Computed values

r2SCAN+rVV10 run on clean anatase TiO2(101), C atom (in C6H18HfN3; bonded to 3 H and N; one of 6 alike) of the adsorbed product of the step Hf(NMe2)4 → Hf(NMe2)3* + NMe2*, coverage = 0.86/nm2 (remark: the product may have lower forms) finished: min. C-H bond distance = 1.09 Å, max. C-H bond distance = 1.10 Å, bond length d(C-N) = 1.47 Å, height z (z = 0 at the top heavy atom of the adsorbate-free surface) = 2.1 Å
r2SCAN+rVV10 run on gaseous (3-aminopropyl)triethoxysilane (APTES), C atom (bonded to 2 H, O and C; one of 3 alike), single molecule in vacuum finished: min. C-H bond distance = 1.09 Å, max. C-H bond distance = 1.10 Å, bond length d(C-O) = 1.43 Å, C–C bond length = 1.51 Å